* AlInScY (space group P4mm), Sc_Y^{0} defect, 32-atom supercell, referenced to the pure elements: DFT-HSE06 (remark: doubtful: it includes the strain energy of another functional's geometry) defect formation enthalpy ΔH_f 0.2 eV